## SnSiO4 [C2221], (110) surface, 5.1 Å film
SevenNet-0 (machine-learned potential) results
surface energy γ: 0.37 J m-2

## rutile-type rhodium dioxide, (100) slab, 11.2 Å thick film
DFT-PBEsol results
surface energy γ: 1.80 J m-2